Computed values

BF3(ads) on a-SiO2, OH site density 4.1 /nm², coverage 0.69 per nm², reacted: split into BF2 (on O) and F (on Si), 1 B-F bond opened by ωB97M-V//r²SCAN+rVV10 (remark: the same calculation in r2SCAN+rVV10 missed its lab check; one small patch, and a learned potential made the glass; the surface is metastable, as it has a lower form; other products may be lower) -> reactive adsorption energy E_ads vs. gas-phase adsorbate (more negative = stronger binding) -1.43 eV
atomic N adsorbed on Si(111), with one H on each top Si atom, coverage 0.87 per nm², reacted: NH (with H from the surface, on Si) by r²SCAN+rVV10 (remark: not checked against measurements; other products may be lower) -> reactive adsorption energy E_ads vs. gas-phase adsorbate (more negative = stronger binding) -4.08 eV